DFT results

Task: estimate the DFT (PBE) result for a (0 0 1)-oriented surface of ZrHfO₄ (P2₁, No. 4) (film thickness 10.6 Å) (remark: doubtful: the cells may differ in a second way, such as a distortion that only some of them made, so their differences needn't come from the stated change).
Answer: mean NN distance 2.019 Å and vertical distance between the film's topmost and bottommost nuclei 10.12 Å

Q: What does DFT (PBEsol) give for Sn₃Ge₅ (P4̄3m, No. 215)?
A: The lattice parameter a is 6.005 Å.